Calculated properties

Experimentally, unstrained Ti (P63/mmc) has a band gap of 0 eV (a metal, no gap). Within HSE06, Ti (P6/mmm) (-1.2% uniaxial strain along [1-100]) is found to have a calculated electronic band gap of 0.0 eV.
Within rVV10, SnBrI3 (P2_1) is found to have an E_f of -0.8 eV per atom.